First-principles data

## ZrO<sub>2</sub> in the tetragonal P42/nmc phase with 6.25% lutetium and 6.25% tantalum substitution on the cation sublattice, fully relaxed Zr<sub>28</sub>Lu<sub>2</sub>Ta<sub>2</sub>O<sub>64</sub> supercell, one special quasi-random structure
DFT-PBEsol results
remark: the same calculation in r2SCAN+rVV10 missed its lab check
mean static permittivity (at fixed strain): 58.1
lowest principal static permittivity (at fixed strain): 21.7
middle principal static permittivity (at fixed strain): 63.5
highest principal static permittivity (at fixed strain): 89.1